{"compound": "clean Au(111) single-crystal surface", "system": "ordered monolayer of the phosphonic acid C12H27O3P (R-PO(OH)2 → RPO3H* + ½ H2, R = dodecyl), coverage 3.92 molecules nm⁻², 2 per surface cell", "method": "rev-vdW-DF2", "remark": "this kind of calculation missed its lab check; without the herringbone reconstruction", "monolayer thickness (from the uncoated surface's top atom to the molecules', not counting H) [Å]": 13.9}
{"compound": "pristine (111) face of Cu2O", "system": "ordered monolayer of the sulfonic acid C8H18O3S (R-SO3H → RSO3* + H*, R = octyl, H* on a surface anion), coverage 4.84 molecules nm⁻², 3 per surface cell", "method": "rev-vdW-DF2", "remark": "this kind of calculation missed its lab check; a non-stoichiometric surface may be more stable; not every molecule is bonded to the surface; protons moved, so the layer isn't quite the equation's product; includes a rearrangement of the surface", "monolayer thickness (from the uncoated surface's top atom to the molecules', not counting H) [Å]": 12.3}
{"compound": "bare W(110)", "system": "ordered monolayer of the carboxylic acid C12H24O2 (R-COOH → RCOO* + ½ H2, R = undecyl), 3.54 molecules per nm², 1 per cell", "method": "rev-vdW-DF2", "remark": "this kind of calculation missed its lab check; a carboxylate has bent over, and binds through its carbon too", "monolayer thickness (from the uncoated surface's top atom to the molecules', not counting H) [Å]": 10.9}
{"compound": "clean Ag(111) single-crystal surface", "system": "ordered monolayer of the carboxylic acid C13H26O2 (R-COOH → RCOO* + ½ H2, R = dodecyl), coverage 4.63 molecules nm⁻², 1 per surface cell", "method": "rev-vdW-DF2", "remark": "this kind of calculation missed its lab check", "monolayer thickness (from the uncoated surface's top atom to the molecules', not counting H) [Å]": 15.0}
{"compound": "pristine (10-10) face of AlN", "system": "ordered monolayer of the thiol C8H18S (R-SH → RS* + H*, R = octyl, H* on a surface anion), coverage 4.32 molecules nm⁻², 2 per surface cell", "method": "rev-vdW-DF2", "remark": "this kind of calculation missed its lab check", "monolayer thickness (from the uncoated surface's top atom to the molecules', not counting H) [Å]": 10.6}
{"compound": "bare TiN(100)", "system": "ordered monolayer of the carboxylic acid C5H10O2 (R-COOH → RCOO* + ½ H2, R = butyl), 3.2 molecules per nm², 2 per cell", "method": "rev-vdW-DF2", "remark": "this kind of calculation missed its lab check", "monolayer thickness (from the uncoated surface's top atom to the molecules', not counting H) [Å]": 4.6}
{"compound": "OH-terminated α-Al2O3(0001) with a bridging OH density of 15.3 nm⁻²", "system": "ordered monolayer of the aminosilane C6H17NSi (O-H* + R-SiMe2(NMe2) → O-SiMe2R* + HNMe2, R = ethyl), coverage 2.56 molecules nm⁻², 2 per surface cell", "method": "rev-vdW-DF2", "remark": "this kind of calculation missed its lab check", "monolayer thickness (from the uncoated surface's top atom to the molecules', not counting H) [Å]": 4.2}
{"compound": "HfO2(-111) (monoclinic, clean surface)", "system": "ordered monolayer of the thiol C11H24OS (R-SH → RS* + H*, R = 11-hydroxyundecyl, H* on a surface anion), coverage 4.58 molecules nm⁻², 2 per surface cell", "method": "rev-vdW-DF2", "remark": "this kind of calculation missed its lab check; protons moved, so the layer isn't quite the equation's product", "monolayer thickness (from the uncoated surface's top atom to the molecules', not counting H) [Å]": 13.1}
{"compound": "clean Co(0001) single-crystal surface", "system": "ordered monolayer of the carboxylic acid C7H6O2 (R-COOH → RCOO* + ½ H2, R = phenyl), coverage 3.17 molecules nm⁻², 1 per surface cell", "method": "rev-vdW-DF2", "remark": "this kind of calculation missed its lab check", "monolayer thickness (from the uncoated surface's top atom to the molecules', not counting H) [Å]": 6.9}
{"compound": "bare wurtzite ZnO(10-10)", "system": "ordered monolayer of the thiol C8H18S (R-SH → RS* + H*, R = octyl, H* on a surface anion), coverage 2.98 molecules nm⁻², 1 per surface cell", "method": "rev-vdW-DF2", "remark": "this kind of calculation missed its lab check", "monolayer thickness (from the uncoated surface's top atom to the molecules', not counting H) [Å]": 7.2}
{"compound": "clean Mo(110) single-crystal surface", "system": "ordered monolayer of the amine C10H6F17N (R-NH2 → RNH2*, R = 1H,1H,2H,2H-perfluorodecyl), coverage 2.38 molecules nm⁻², 1 per surface cell", "method": "rev-vdW-DF2", "remark": "this kind of calculation missed its lab check", "monolayer thickness (from the uncoated surface's top atom to the molecules', not counting H) [Å]": 10.5}
{"compound": "clean Cu(111) single-crystal surface", "system": "ordered monolayer of the alcohol C8H18O (R-OH → RO* + ½ H2, R = octyl), coverage 3.64 molecules nm⁻², 1 per surface cell", "method": "rev-vdW-DF2", "remark": "this kind of calculation missed its lab check", "monolayer thickness (from the uncoated surface's top atom to the molecules', not counting H) [Å]": 8.4}
{"compound": "Si(111), with one H on each top Si atom", "system": "ordered monolayer of the alkene C6H12 (Si-H* + R-CH=CH2 → Si-CH2CH2R*, R = butyl), 5.21 molecules per nm², 2 per cell", "method": "rev-vdW-DF2", "remark": "this kind of calculation missed its lab check", "monolayer thickness (from the uncoated surface's top atom to the molecules', not counting H) [Å]": 8.2}
{"compound": "clean (101) facet of anatase-phase TiO2", "system": "ordered monolayer of the alcohol C18H38O (R-OH → RO* + H*, R = octadecyl, H* on a surface anion), coverage 5.17 molecules nm⁻², 2 per surface cell", "method": "rev-vdW-DF2", "remark": "this kind of calculation missed its lab check; protons moved, so the layer isn't quite the equation's product", "monolayer thickness (from the uncoated surface's top atom to the molecules', not counting H) [Å]": 21.4}
{"compound": "α-cristobalite SiO2(101) (4.9 single silanols/nm²)", "system": "ordered monolayer of the aminosilane C15H35NOSi (O-H* + R-SiMe2(NMe2) → O-SiMe2R* + HNMe2, R = 11-hydroxyundecyl), coverage 2.45 molecules nm⁻², 2 per surface cell", "method": "rev-vdW-DF2", "remark": "this kind of calculation missed its lab check", "monolayer thickness (from the uncoated surface's top atom to the molecules', not counting H) [Å]": 8.9}
{"compound": "clean Ru(0001) single-crystal surface", "system": "ordered monolayer of the carboxylic acid C7H6O2 (R-COOH → RCOO* + ½ H2, R = phenyl), coverage 4.54 molecules nm⁻², 2 per surface cell", "method": "rev-vdW-DF2", "remark": "this kind of calculation missed its lab check", "monolayer thickness (from the uncoated surface's top atom to the molecules', not counting H) [Å]": 6.9}